Compound & Space group & System & Theory & Remark & Result \\
\hline
In3PAs2 & P-3m1 & neutral As interstitial, 24-atom cell, from the pure elements & LDA & doubtful: it includes the strain energy of another functional's geometry & defect formation energy 1.09 eV \\
Hg5Zn2Se7 & P1 & - & r2SCAN & - & unit-cell parameter a 6.060 Å; b-axis length 7.363 Å; c 9.525 Å \\
ordered PbS0.4Se0.6 & Immm, orthorhombic & (001) surface, film thickness 10.6 Å & PET-OMat-S (machine-learned potential) & - & γ_surf 0.47 J/m^2 \\
Ti2ZrMoSeS7 & Cm, monoclinic & - & HSE06 & - & mean density of states in a window of roughly ±0.4 eV centred on EF 0.158 states/eV per atom; near-EF spin polarization 84.99 %; maximum local spin moment 1.464 μB \\
Pb2SSe & Pmn21 & - & r2SCAN & - & unit-cell parameter a 4.294 Å; b-axis length 12.17 Å; c 4.318 Å; density 7.730 g cm⁻³; average nearest-neighbor distance 2.969 Å; shortest nearest-neighbor distance 2.926 Å \\
ordered Sn0.5Ge0.5O2 & Cmmm, orthorhombic & Se_O (next to 2 Ge and 1 Sn), site fraction 1/16 & HSE06 & doubtful: it includes the strain energy of another functional's geometry & ΔE_sub 5.24 eV \\
Pb7S3Se4 & C2/m, monoclinic & - & r2SCAN+rVV10 & - & formation energy -0.70 eV atom⁻¹ \\
Zr4CuP & P4/mcc & neutral Zr-on-Cu antisite, 24-atom cell, from the pure elements & MACE-MPA-0 (machine-learned potential) & - & defect formation energy 1.38 eV \\
RaO & P63/mmc, hexagonal & (11-20) surface, film thickness 3.9 Å & PBEsol & - & ionization energy 2.26 eV \\
Ag5RhCo6Al4 & Fmm2, orthorhombic & - & r2SCAN & doubtful: it relaxed to a cell whose proportions differ from the given one's by over 8% & formation energy -0.08 eV atom⁻¹ \\
ScSbTe3 & Pnma & (010) surface, 6.3 Å film & HSE06 & - & EA 4.60 eV \\
GeBiTe3 & P-1, triclinic & V_Te^{0} (6-fold site), vs. pure elements, 30 atoms/cell & r2SCAN+rVV10 & - & defect formation energy 0.74 eV \\
Co3Ni3In2 & Fmmm & - & MS0 & - & mean density of states in a window of roughly ±0.4 eV centred on EF 0.635 states/eV per atom; near-EF spin polarization -43.50 %; maximum local spin moment 1.840 μB \\
wolframite-type MgWO4 & P2/c & Mo substituting for Mg, 1 in 4 & optPBE-vdW & doubtful: differences from other cells or methods may come from unequal k-meshes, smearings or other settings & maximum local spin moment 2.308 μB \\
ordered Sc2Si1.5Ge0.5O7 & R-3m, rhombohedral & - & PBEsol & - & formation energy -3.11 eV atom⁻¹ \\
InSb5Te9 & P3m1, trigonal & - & r2SCAN+rVV10 & - & unit-cell parameter a 4.282 Å; c 30.72 Å \\
Ce3AlC & Pm-3m, cubic & Zn_Al, site fraction 1/8 & PBEsol & - & unit-cell parameter a 4.851 Å; average nearest-neighbor distance at the 12-coordinate dopant site 3.435 Å; relative change in mean atomic volume -0.182 % \\
Sc3MnNi2 & P4/mmm, tetragonal & - & r2SCAN & - & mean density of states in a window of roughly ±0.2 eV centred on EF 0.815 states/eV per atom; near-EF spin polarization -19.84 %; maximum local spin moment 3.788 μB \\
SrCuO2 & Cmcm & - & BEEF-vdW & - & mean density of states in a window of roughly ±0.4 eV centred on EF 0.183 states/eV per atom \\
YSc2In2N5 & I4/mmm & (110) surface, 9.3 Å film & vdW-DF3-opt2 & - & theoretical band gap Eg 0.18 eV \\
LiNbO3-type ZnGeO3 & - & - & v2-sregTM & - & hole effective mass (harmonic mean over directions) 2.551 m_0 \\
TiTa2Si2 & P4/mbm & Al substituting for Si, 1 in 12 & r2SCAN & - & mean density of states in a window of roughly ±0.4 eV centred on EF 0.287 states/eV per atom \\
Fe3Al & Fm-3m, cubic & Cr_Al, site fraction 1/8 & PBEsol & doubtful & mean density of states in a window of roughly ±0.4 eV centred on EF 0.999 states/eV per atom; near-EF spin polarization -15.57 %; cell spin magnetic moment 44.25 μB; maximum local spin moment 2.450 μB \\
1T-PtS2 & - & Ga_Pt, site fraction 1/9 & rVV10 & - & ΔE_sub -0.09 eV \\
LaPtAs & I41md, tetragonal & (110) surface, film thickness 5.9 Å & WC & doubtful: it includes the strain energy of another functional's geometry & γ_surf 1.12 J/m^2 \\
Zn2TiO4 & Fd-3m, cubic & Ti_Zn^{0}, vs. pure elements, 28 atoms/cell & r2SCAN+rVV10 & - & defect formation energy -1.74 eV \\
MgH4O2I2 & C2/m, monoclinic & - & HSE06 & - & theoretical largest Eg near the Fermi energy 4.828 eV; theoretical E_LUMO − E_HOMO 4.828 eV \\
CuBC4N4 & P-43m, cubic & P_N, site fraction 1/16 & r2SCAN+D3(BJ)-ATM & - & theoretical largest Eg near the Fermi energy 2.837 eV; theoretical E_LUMO − E_HOMO 2.837 eV \\
gamma-ZrH & P42/mmc & (101) surface, 10.8 Å film & PBEsol & - & mean density of states in a window of roughly ±0.2 eV centred on EF 0.750 states/eV per atom \\
ordered AgTe1.5S0.5 & Cc, monoclinic & (010) surface, film thickness 6.0 Å & WC & - & theoretical band gap Eg 0.00 eV \\
TiMnSb & P4/nmm, tetragonal & - & MS-PBEl & - & theoretical band gap Eg 0.00 eV \\
ordered Cd0.2Hg0.8S0.8Se0.2 & Imm2, orthorhombic & - & r2SCAN & - & unit-cell parameter a 4.229 Å; b-axis length 4.231 Å; c 29.84 Å; density 6.979 g cm⁻³; average nearest-neighbor distance 2.577 Å; average bond length from Cd to its 4 closest atoms 2.554 Å \\